First-principles data

* ZrSn2S6 [R-3]: rVV10 shear modulus (Hill average) 17.84 GPa, Young's modulus (Hill average) 45.68 GPa, elastic constant C11 102.0 GPa, elastic constant C12 35.43 GPa, elastic constant C13 14.88 GPa